{"compound": "AgGa5S8", "space_group": "P-42m, no. 111", "method": "DFT (r2SCAN)", "rigidity modulus [GPa]": 23, "Young's modulus of elasticity [GPa]": 59}
{"compound": "CaFeN", "space_group": "P4/mmm", "method": "DFT (r2SCAN)", "mean atomic volume [A^3/atom]": 15.7}
{"compound": "Li2Ag4Te3", "space_group": "P3m1, no. 156", "method": "r2SCAN+D4 with the gap of HSE06, with independent particles", "film k at 248 nm": 2.06, "refractive index n of the film at 248 nm": 2.92}
{"compound": "GaAlB2As4", "space_group": "I-4, no. 82", "method": "DFT (r2SCAN)", "bulk modulus B_0 [GPa]": 100}
{"compound": "Hf3O3N2", "space_group": "Cmcm, no. 63", "method": "r2SCANh, of the electrons alone, at long wavelengths", "n_max − n_min": 0.188, "index of refraction": 2.181}
{"compound": "Cs2KSb", "space_group": "F-43m, no. 216", "method": "r2SCAN+rVV10", "formation enthalpy [eV per atom]": -0.57}
{"compound": "Rh2Si (210) surface", "space_group": "Pnma, no. 62", "method": "DFT (r2SCAN)", "surface energy σ [J m-2]": 1.95}
{"compound": "D03 Fe3Ni", "method": "DFT (r2SCAN)", "ρ [g cm⁻³]": 8.12, "E_compound − E_competing phases [meV per atom]": 27, "atomisation energy per atom [eV per atom]": 4.70, "Fermi-level density of states [per eV per atom]": 0.69}